First-principles data

- Mo(C6H6)(CO)3/CH3CH(CH3)OH thermal ALD process for Mo on Mo(110), doses: 10 Pa for 2 s then 100 Pa for 10 s, with 5 s purges: a mean-field microkinetic model on optB88-vdW//rev-vdW-DF2 (worse than guessing on published processes) (remark: this model missed its lab check; the model has no sink for the precursor's carbon, so any that stays limits growth; no growth of Mo, with solid C favoured; that may be false, as this functional puts deposition too far uphill; not yet steady) net Mo loading per cycle at T = 200 °C 0.076 atoms/nm²